First-principles data

Task: estimate the DFT (r2SCAN) result for CaPdIrO6 (calcium palladium iridium oxide) (space group P-31c).
Answer: principal component of the electric field gradient at the iridium site 9.29 ×10²¹ V/m² and EFG asymmetry parameter η at the Ir site 0.00

Q: What does DFT (r2SCAN) give for ScIr4Sn6 intermetallic (space group I-42m)?
A: The principal component of the electric field gradient at the iridium site is -4.38 ×10²¹ V/m² and the EFG asymmetry parameter η at the Ir site is 0.74.

Q: What does DFT (r2SCAN) give for SrTa2Ir2 intermetallic (space group I4/mmm)?
A: The principal component of the electric field gradient at the iridium site is -26.3 ×10²¹ V/m², the EFG asymmetry parameter η at the Ir site is 0.00, the magnitude of CQ(Ir) is 519 MHz and the highest NQR transition frequency for Ir is 259 MHz.

Q: What does DFT (r2SCAN) give for La4NiTe (lanthanum nickel telluride) (space group P2_1/m)?
A: The principal component of the electric field gradient at the nickel site is 7.35 ×10²¹ V/m², the EFG asymmetry parameter η at the Ni site is 0.11, the magnitude of CQ(Ni) is 28.8 MHz, the highest NQR transition frequency for Ni is 14.4 MHz, the principal component of the electric field gradient at the tellurium site is -7.58 ×10²¹ V/m² and the EFG asymmetry parameter η at the Te site is 0.22.

Task: estimate the DFT (r2SCAN) result for Mg2AgAu2 intermetallic (space group P4/mbm).
Answer: principal component of the electric field gradient at the gold site 10.7 ×10²¹ V/m², EFG asymmetry parameter η at the Au site 0.84, magnitude of CQ(Au) 141 MHz and highest NQR transition frequency for Au 78.4 MHz

Task: estimate the DFT (r2SCAN) result for AlGa2Ir2NiHf3 (space group Amm2).
Answer: principal component of the electric field gradient at the iridium site 42.8 ×10²¹ V/m² and EFG asymmetry parameter η at the Ir site 0.20

Task: estimate the DFT (r2SCAN) result for Sc3Pd2Au3 (space group P-62m).
Answer: principal component of the electric field gradient at the gold site 31.8 ×10²¹ V/m², EFG asymmetry parameter η at the Au site 0.05, magnitude of CQ(Au) 420 MHz and highest NQR transition frequency for Au 210 MHz

Q: What does DFT (r2SCAN) give for CrRhPt2 intermetallic (space group P4/mmm)?
A: The principal component of the electric field gradient at the platinum site is -4.50 ×10²¹ V/m² and the EFG asymmetry parameter η at the Pt site is 0.08.